When ZnCd2MgSO3 in Pm, #6 (under uniaxial strain of +1.6% in the [010] direction, other dimensions fixed) is calculated with HSE06, the computed VBM–CBM gap is 1.77 eV.

We ran M05-2X on Hg2CdZnSeTe3 in Pmm2, #25 and found that its computed VBM–CBM gap is 3.03 eV.

We ran HSE06 on Ge5Si in Imm2, #44 and found that its computed VBM–CBM gap is 0.96 eV.

We ran WC on intermetallic Zr3Au6Fe2Co in C2/m, #12 and found that its computed VBM–CBM gap is 0.00 eV.

When Y2C3N6 in C2/m, #12 ((001) plane strained biaxially by -4.5%) is calculated with r2SCAN, the computed VBM–CBM gap is 2.56 eV.

When Ti4NbWAl6 in C2/m is calculated with r²SCAN+D3(BJ)-ATM, the computed VBM–CBM gap is 0.00 eV.

When the sodium iridium selenide NaIrSe2 in R3m, #160 is calculated with LDA, the computed VBM–CBM gap is 0.49 eV.

We ran r2SCAN on InCrO2 in R-3m (+0.5% biaxial strain in the (11-20) plane) and found that its computed VBM–CBM gap is 0.00 eV.

When the strontium calcium oxide SrCa5O6 in C2/m, #12 is calculated with HSE06, the computed VBM–CBM gap is 5.19 eV.

We ran r²SCAN+D3(BJ) on RbCs3HFBr2 in Pm, #6 and found that its computed VBM–CBM gap is 3.77 eV.

When intermetallic NiCu3 in Pm-3m, #221 is calculated with HSE06, the computed VBM–CBM gap is 0.00 eV. In experiments on Cu0.75Ni0.25 (alloy, Fm-3m), the band gap is 0 eV (metallic, no gap).

When AlTlCl2F4 in C2/m, #12 (fixed TlGaCl2F4 cell) is calculated with CAM-B3LYP, the computed VBM–CBM gap is 5.97 eV.